First-principles data

Crystal, Symmetry, Case, Functional, Remark, Result
GaP(001)-2×2:H, -, "reaction GaCH3(g) + H* → GaH(CH3)* (insertion in a surface bond) at a surface P atom, 1 H atom per dimer, A_cell = 1.18 nm²", r²SCAN+rVV10, not checked against measurements, activation barrier (from the adsorbed state) 0.53 eV; transition-state energy (relative to the separated reactants) -0.36 eV; reverse barrier 1.45 eV
methylated amorphous SiO2 with 2.8 Si-CH3/nm² and 1.4 OH/nm² (model of SiOCH), -, "reaction APTES → C9H22NO3Si* + H* (by N-H scission, opening one of the surface's Si-O bonds; APTES = (3-aminopropyl)triethoxysilane), 1.45 nm² surface unit cell", optB88-vdW//r²SCAN+rVV10, not checked against measurements; one patch of a glass that a learned potential made; the slab may have a lower form, reaction energy (from the separated reactants to the adsorbed products) -1.05 eV
"hydroxylated bixbyite In2O3(111), with 3.4 bridging OH per nm²", -, "reaction OH* + aniline → NHPh* + H2O (surface group's replacement), 1.78 nm² cell", rev-vdW-DF2//r²SCAN+rVV10, not checked against measurements, "adsorption energy before reaction (negative if bound) -1.30 eV; reaction energy (from the separated reactants to the separated products, at the best site found) -0.08 eV"
α-TeO2, P41212, Zn on Te's site, DD-RSH-CAM, the host's gap may be too wide, transition level above valence band (0/-2) 1.54 eV; transition level below conduction band (0/-2) 3.39 eV
the gas-phase reaction BCl2(OEt) → BHCl2 + MeCHO, -, -, ωB97M(2)//PBE0-D3(BJ), not checked against measurements, reaction enthalpy at 298 K 200.2 kJ/mol
amorphous AlF3, -, "reaction Al* + 3 F* + 3 HBr(g) → Al vacancy + AlBr3(g) + 3 HF(g) at a top Al atom (originally bonded to 5 F), 1.39 nm² cell", r²SCAN+rVV10, this method missed its lab check on which materials etch; one site of one small amorphous model, overall reaction energy per atom removed 5.06 eV
an SnS-type monolayer of GeSe, -, "at -4% biaxial strain, uniform polarization reversal at fixed lattice", HSE06 on r²SCAN+rVV10 geometries, not checked against measurements; not at this method's own saddle, switching barrier 263.52 meV per 4-atom cell
gaseous RuF5, -, name: ruthenium pentafluoride, ωB97M-V without VV10//ωB97X-D3(BJ), not checked against measurements, mean static electronic polarizability 6.86 Å³